Simulation summary

crystal & system & functional & remark & energy change from the stoichiometric interface (relative to N2 and O2 at 0 K, uncorrected) [eV per N replaced] \\
\hline
a shorted capacitor of wurtzite Al0.67Sc0.33N (0001) between Pt(111) electrodes & 8 cation planes thick, ordered alloy with zigzag chains of the rarer cation, fcc Pt strained to fit the film, abrupt single-domain model, with 1/3 N removed and 1/3 O added for each outermost cation at its top interface, polarized away from the top interface & LDA on r2SCAN+rVV10 geometries & not checked against measurements; includes any change in the interface's reconstruction & -3.48 \\
a shorted capacitor of wurtzite Al0.67Sc0.33N (0001) between Al(111) electrodes & 8 cation planes thick, ordered alloy with zigzag chains of the rarer cation, fcc Al strained to fit the film, abrupt single-domain model, with 1/3 N removed and 1/3 O added for each outermost cation at its top interface, polarized away from the top interface & RPBE on r2SCAN+rVV10 geometries & not checked against measurements; an electrode reconstructed in the reference capacitor; includes any change in the interface's reconstruction & -3.12 \\